First-principles data

| Formula | Case | Theory | Remark | ⟨ICOHP⟩ of Cl–Ta bonds, added Cl bound to 1 Ta [eV] | ICOBI-derived mean bond order of Cl–Ta bonds formed by added Cl having 1 Ta in the first coordination shell |
|---|---|---|---|---|---|
| Cl/c-TaN(100) (cubic phase) with 2.6 Cl atoms nm⁻² adsorbed on the originally clean surface | 0.77 nm² surface cell | r2SCAN+rVV10 | from a provisional projection; the starting surface has a lower form | -4.74 | 0.73 |